| Formula | Symmetry | Functional | Cell volume per atom [Å³ per atom] |
|---|---|---|---|
| Nb4CP2N | P-3m1 | vdW-DF3-opt2 | 13 |
| Cu2MgCl4 | P-42m | r²SCAN | 22 |